Calculated properties

When a F(O) center in rutile VO₂ [No. 136] (6.25% F) is calculated with PBEsol, the a-axis length is 4.544 Å, the cell length c is 2.832 Å, the ⟨d⟩ from the doped site to its 3 NNs is 2.104 Å and the relative change in mean atomic volume is 1.371 %.
We ran rVV10 on TiAuCu₂ [No. 123] and found that its electronic DOS in a window of about ±0.2 eV centered on the Fermi energy is 0.763 states/eV per atom, its ⟨vF⟩ is 2.647 10⁵ m/s, its spin polarisation in the vicinity of the Fermi level is 23.96 % and its max. atomic spin moment ms is 0.346 μB.
We ran PBEsol on Al₆As₃Sb₂P [No. 8] and found that its direction-averaged hole mass mh (harmonic mean) is 0.235 m_e, its Voigt–Reuss–Hill shear modulus is 35.95 GPa, its E_VRH is 91.44 GPa, its maximum zone-centre phonon frequency ω_max of the modelled cell is 418.1 1/cm and its Al₂AsSb–Al₂AsP mixing energy (R3m endmembers as reference) is -0.704 meV per atom.
We ran PBEsol on a Fe(Ni) center (site 2 of 4) in Co₅PdNi₄ [No. 156] (25% Fe) and found that its electronic DOS in a window of about ±0.4 eV centered on the Fermi energy is 1.184 states/eV per atom, its spin polarisation in the vicinity of the Fermi level is -56.85 %, its net μ_spin per cell is 12.89 μB and its max. atomic spin moment ms is 2.332 μB.